formula	space group	functional	remark	highest zone-center phonon [cm-1]
MgZn3Se4	Cm	DFT-PBEsol	without LO-TO splitting	310
Y₂TaN₃O	Immm, no. 71	hybrid DFT (HSE06)	without LO-TO splitting	776
Zn₃STe₂	P3m1, no. 156	GAM	without LO-TO splitting	296
HfTiCoIn	P4mm	PET-OMat-S (machine-learned potential)	without LO-TO splitting	214